DFT results

| Crystal | System | Functional | Remark | log10 uptake-rate ratio, Mo(110) over SiO2, at 250 °C (lower bound) | log10 uptake-rate ratio, Mo(110) over SiO2, at 400 °C (lower bound) | log10 uptake-rate ratio, Mo(110) over SiO2, at 550 °C (lower bound) | Upper limit of log10 of the uptake rate on Mo(110) over that on SiO2 at 250 °C | Upper limit of log10 of the uptake rate on Mo(110) over that on SiO2 at 400 °C | Upper limit of log10 of the uptake rate on Mo(110) over that on SiO2 at 550 °C |
|---|---|---|---|---|---|---|---|---|---|
| bare molybdenum(110) versus amorphous SiO2, OH coverage 4.1 nm⁻² | initial uptake of MoO2Br2 after the inhibitor acetylacetone (enol) (100 Pa; a layer with a one-molecule gap in each cell wherever it stays), precursor at 10 Pa | transition-state theory on optB88-vdW//r2SCAN+rVV10 (no better than guessing on published processes) | r2SCAN+rVV10 missed its lab check on sticking probabilities; first steps on ideal surfaces, not a film's selectivity; one patch of a glass that a learned potential made; the limits are for a further step that takes 1 s or no time; the slab has a lower form; this approach missed its lab check on selectivity; uptake on Mo(110) may be too high | 2.3 | 2.9 | 3.2 | 5.2 | 5.1 | 5.1 |